{"formula": "MgHg4STe4", "sg": "#119", "case": "+1.5% isotropic strain within the (001) plane", "xc": "N12", "energy relative to the unstrained cell [meV/atom]": 1.676, "mean in-plane stress, positive in tension [GPa]": 0.566}